DFT results

In5As2Sb3 in R-3m by DFT-PBEsol => electronic DOS in a window of about ±0.2 eV centered on the Fermi energy 0.548 states/eV per atom, Voigt–Reuss–Hill shear modulus 22.91 GPa, Young's modulus (Voigt–Reuss–Hill average) 61.11 GPa, elastic stiffness c11 91.81 GPa, elastic stiffness c12 38.00 GPa, elastic stiffness c13 53.14 GPa